With TASK on r2SCAN geometries, we obtain for MgZnO$_2$:W (Pmc2₁, No. 26) with W substituting for 3.12% of the Mg (6.6×10²⁰ cm⁻³) (ordered (non-random) alloy, ordered array of neutral dopants, undoped-host r2SCAN cell, site point group Cs, SOC off) (remark: the same calculation in HSE06 missed its lab check; another form is close in energy, and other methods may prefer it) a calculated E$_g$(doped) − E$_g$(undoped), taken between host-like band edges of -0.018 eV.
Calculations on a substrate-free Hf$_{0.5}$Zr$_{0.5}$O$_2$ film 6 cation layers thick, cut parallel to the ($\bar{1}$11) plane of the monoclinic P21/c crystal (Hf and Zr in alternate planes, with 2 H2O taken up on each face, doped with 2 N for O and 1 O vacancy per 44 Å² cell, dopants in the outermost cation layer at the face with the higher vacuum level before doping) with r2SCAN on r2SCAN+rVV10 geometries (remark: not checked against measurements; sensitive to the arrangement of H) yield a doping-induced change in the vacuum-level step (face with the higher undoped vacuum level minus face with the lower) of -0.85 eV.
With HSE06, we obtain for a complex of C incorporated on the S sublattice and Cl incorporated on the S sublattice (CS–ClS) in 2H-molybdenum(IV) sulfide (P6$_3$/mmc) (2H polytype, at the measured lattice, charge +1, C3v symmetry, local vibrational mode: the highest of 2) a vibrational frequency in the harmonic approximation of 657 cm⁻¹.
Calculations on an In atom (bonded to 6 O; to 7 O without the defect; 2.58 Å from the defect) at interstitial H (charge +1; as a hydroxyl; nearest metals Ga at 2.5 Å, In at 2.5 Å, In at 2.6 Å, In at 2.6 Å and In at 3.1 Å) in amorphous indium-gallium oxide (3:1 In:Ga) with LAK on r2SCAN geometries (remark: such values missed their lab check, which had only other elements; a learned potential made the glass) yield a C_Q(¹¹⁵In) of 172 MHz.
Calculations on an O atom (neighbours Zn at 1.95 Å (which has 5 O), Zn at 2.04 Å (5 O), In at 2.18 Å (5 O), In at 2.24 Å (6 O)) in amorphous indium-zinc oxide (5:1 In:Zn) (quench 5, defect-free, rearranged to lower energy, 1 eV broadening, energies calibrated to expt. ZnO peak) with LAK with a full core hole on r2SCAN geometries (remark: such values missed their lab check; a learned potential made the glass) yield a X-ray absorption onset E$_{onset}$ at the O K edge (0.25 Mb criterion) of 532.06 eV, an O K-edge absorption centroid position in the 528–548 eV window of 538.19 eV, a 1st peak energy in O K-XANES (of 3 peaks) of 534.7 eV, an O K-edge NEXAFS peak energy (2nd peak out of 3) of 537.3 eV and an energy of the 3rd of 3 peaks in the O K-edge XAS spectrum of 546.3 eV.
With HSE06, we obtain for Al on Mg's site next to N on O's site in MgO (Fm-3m) (in its lowest form at each charge) (remark: the supercell may bias an open shell's anisotropy; not checked against measurements) a formation energy relative to the unstrained crystal at -1.5% hydrostatic volume strain, charge +1, Fermi energy at the valence band edge of -11 meV, a formation energy relative to the unstrained crystal at +1.5% hydrostatic volume strain, charge +1, Fermi energy at the valence band edge of 11 meV, a change in defect formation energy at -2% biaxial strain in the (001) plane, most favorable orientation, charge state +1, Fermi level at the VBM of 17 meV, a change in defect formation energy at +2% biaxial strain in the (001) plane, most favorable orientation, charge state +1, Fermi level at the VBM of 28 meV, a formation energy at -1% strain under [110] uniaxial stress relative to the unstrained crystal, charge state +1, energetically most favourable orientation, Fermi level at the valence band maximum of -2 meV and a formation energy at +1% strain under [110] uniaxial stress relative to the unstrained crystal, charge state +1, energetically most favourable orientation, Fermi level at the valence band maximum of 16 meV.
Calculations on splitting of RuH$_2$(PF$_3$)* into RuH$_2$* + PF$_3$* on the mixed aluminum/ruthenium-terminated RuAl(110) surface with optB88-vdW//rev-vdW-DF2 (remark: this method puts whole depositions too far uphill; a ligand is bound by another atom than usual) yield a Δ$_r$E for separately adsorbed species of -0.05 eV.
With r2SCAN+rVV10, we obtain for a shorted metal-ferroelectric-metal structure of Pca2_1 HfO$_2$(001) with Ti-terminated TiN(111) as top and bottom electrodes (8 cation planes thick, rock-salt TiN strained to fit the film, abrupt single-domain model, polarization counted from cubic fluorite, with 1/2 O removed and 1/2 N added for each outermost cation at its top interface, at the bottom electrode) (remark: this method missed its lab check; a band edge is near the Fermi level in r2SCAN+rVV10, so carriers may spill into the film; includes any change in the interface's bonding) an effective screening length of the electrodes of -0.022 Å.
Calculations on Si$_2$H$_6$* dissociating to SiH$_3$SiH$_2$* + H* on Ru(10$\bar{1}$5) at 2.4 Me-amd/nm² (1.69 nm² cell, Me-amd: N,N'-dimethylacetamidinate) with r2SCAN+rVV10//rev-vdW-DF2 (remark: the same calculation in rev-vdW-DF2 missed its lab check on clean surfaces' barriers; any barrier to entering the layer is left out) yield an apparent activation barrier, referenced to the gas-phase reactant of -4.63 eV.
Calculations on vanadium-doped 2H-WSe$_2$ (P63/mmc) at a doping concentration of 2.0×10²¹ cm⁻³ (12.5% of W sites) (periodically doped bulk layered solid, neutral dopants, cell held at the pristine r2SCAN+rVV10 size and shape, no spin-orbit interaction) with TASK on r2SCAN+rVV10 geometries (remark: the same calculation in HSE06 missed its lab check) yield a calculated change in E$_g$ on adding as many holes to the undoped host in jellium of 0.008 eV.
Calculations on an O vacancy with one H inside, in amorphous InSbO (cation ratio In:Sb = 5:1) (total charge +1, r(H–Sb) = 1.79 Å, r(H–In) = 2.17 Å, r(H···O) = 2.43 Å to the nearest O) with r2SCAN (remark: a learned potential made the glass; this method's wavenumbers just missed their lab check) yield a highest harmonic vibrational frequency of H of 1536 cm⁻¹ and a H Bader charge of -0.40 e.
With r2SCAN+rVV10, we obtain for an O atom (in OH; bonded to H, and to Pd of the surface; accepting an H bond from O) of reacted H2O2 (split into 2 × OH (on Pd)) on bare Pd(111) (coverage 0.95 per nm²) (remark: other products may be lower) a d_O-H of 0.96 Å, a distance from adsorbate O to the bonded surface Pd atom of 2.00 Å, a H-to-acceptor distance in the hydrogen bond received from oxygen of 1.63 Å and a vertical distance above the highest heavy atom of the adsorbate-free surface of 2.0 Å.